DFT results

* (100) tetragonal VHfTaC3 surface (I4mm), 6.3 Å thick layer: HSE06 hybrid DFT work function 4.04 eV
* (110) tetragonal ZrAg5 surface (P4/mmm), 8.3 Å thick layer: DFT (PBEsol) work function 4.12 eV
* Ti3GeC (Cmcm), (110) surface, 9.1 Å film: HSEsol work function 3.53 eV
* MgCu5, (110) film, approx. thickness: 10 Å, orientation: {311} (parent cubic basis), substitution: Ag for outermost Cu: r2SCAN meta-GGA work function 4.24 eV
* (101) tetragonal TiAu2 surface (I4/mmm), 6.3 Å thick layer: HSE06 hybrid DFT work function 4.64 eV
* Ru3RhPt2 (P3m1), (11-20) surface, 6.8 Å film: r2SCAN meta-GGA work function 4.75 eV
* monoclinic NbW3S8 (Pm), sheet, 2 ML: rVV10 work function 5.90 eV
* (101) tetragonal Y5RhAu4 surface (P4/mmm), 10.3 Å thick layer: HSE06 hybrid DFT work function 3.58 eV
* (010) orthorhombic Ta11Nb surface (Cmmm), 20.9 Å thick layer: r2SCAN+SOC work function 4.85 eV
* (110) tetragonal Ir3Pt surface (P4/mmm), 3.8 Å thick layer: HSE06 hybrid DFT work function 6.00 eV
* (10-10) hexagonal Mg3Ru2PtSn3 surface (P-62m), 19.4 Å thick layer: r2SCAN meta-GGA work function 4.17 eV
* (10-10) trigonal Ti2Rh3Cu surface (P-3m1), 11.1 Å thick layer: HISS work function 3.99 eV